Simulation summary

ωB97X-D3(BJ) run on gaseous FeCpMe(CO)2, name: dicarbonyl(cyclopentadienyl)(methyl)iron finished: shortest Fe-C distance (center to ligand) = 1.767 Å, longest Fe-C distance (center to ligand) = 2.107 Å, smallest C-Fe-C angle = 86 degrees, largest C-Fe-C angle = 95 degrees, smallest C-Fe-Cp angle = 122 degrees, largest C-Fe-Cp angle = 127 degrees